Calculated properties

gaseous GeH3I, name: iodogermane
functional: G0W0@ωB97X-D3(BJ)//ωB97X-D3(BJ)
remark: not checked against measurements
E_B of occupied level 5 (numbered from the HOMO, degenerate levels grouped): 21.6 eV